Calculated properties

GePd$_2$ in I4/mmm by r2SCAN => bulk modulus 153 GPa
Ge$_2$NbNi$_2$Sc in R3m by r2SCAN => bulk modulus 148 GPa
Na$_4$PbO$_4$ (sodium orthoplumbate) in Cmcm by r2SCAN => bulk modulus 56 GPa
Cd2ZnTe3 in Cc by r2SCAN+rVV10 => bulk modulus 46 GPa
Sc2BiSe in P63/mmc by r2SCAN => bulk modulus 72 GPa
SrCaCd4 in P6/mmm by r2SCAN => bulk modulus 36 GPa
N$_3$Y$_2$Zr in Immm by r2SCAN => bulk modulus 199 GPa
FeGaLa$_2$O$_6$ in P2$_1$/c by r2SCAN+U => bulk modulus 178 GPa
C$_2$GaZr$_3$ in P6$_3$/mmc by r2SCAN => bulk modulus 155 GPa
Nb4CrSi3 in I4/mcm by PBEsol => bulk modulus 213 GPa
Cu$_7$Ge$_3$ in C2/m by r2SCAN => bulk modulus 133 GPa
kappa-phase FeHf$_9$Mo$_4$ by r2SCAN => bulk modulus 136 GPa
SiSeS in P21/c by r2SCAN+rVV10 => bulk modulus 19 GPa
Zr6CoSb2 in P-62m by r2SCAN => bulk modulus 122 GPa
Hf$_3$NSi in Cmcm by r2SCAN => bulk modulus 186 GPa
Pd$_5$SnTe$_2$ in I4/mmm by r2SCAN => bulk modulus 36 GPa